Calculated properties

NaCl-type SrO, under an applied pressure of 16 GPa | HSE06@PBE | theoretical band gap: 4.89 eV; vs measured: SrO (Fm-3m) at ambient pressure: band gap = 5.7 eV
Ag₂InAlS₂Se₂ in P1 | HSE06 | theoretical band gap: 1.91 eV
Al₂BAs₃ in Imm2, biaxial ε∥ = +0.5%, (100) plane | TM | theoretical band gap: 0.73 eV
perovskite BiInO₃ in Pna2₁ | rev-vdW-DF2 | theoretical band gap: 3.04 eV
Ti₆MoWCo₄ in I4/mmm | PBEsol+DMFT | theoretical band gap: 0.00 eV
NaTbO2 in I41/amd, +1% biaxial strain in the (001) plane | PBEsol+U | theoretical band gap: 3.75 eV
AuAsS₂ in Pm | HSE06+D3 | theoretical band gap: 1.15 eV
MgSc₂Ag in Fm3̄m | OFR2 | theoretical band gap: 0.00 eV
Mg2Sc2Pt3 in R-3m | LDA | theoretical band gap: 0.00 eV
tetragonal YNbO₄ | HSE06 | theoretical band gap: 5.45 eV; vs measured: YNbO4 (C2/c): optical gap = 4.1 eV (absorbance spectrum)
AlLa2 in C2/c | HISS+SOC | theoretical band gap: 0.00 eV
Mg₂ScZn in F4̄3m | vdW-DF3-opt2 | theoretical band gap: 0.00 eV
CsKH₂S₂ in Pm, biaxial ε∥ = +2%, (100) plane | evGW@r²SCAN | theoretical band gap: 6.34 eV
ZnGeIn4O8 in R3m | PBEsol (remark: doubtful: the gap is so narrow that the bands may be crossed or inverted) | theoretical band gap: 0.04 eV
K2CdSiSe4 in I-4 | PBEsol+D3(BJ) | theoretical band gap: 1.95 eV
OsRuSb₄ in P2/m | GW (G₀W₀@HSE06) | theoretical band gap: 0.80 eV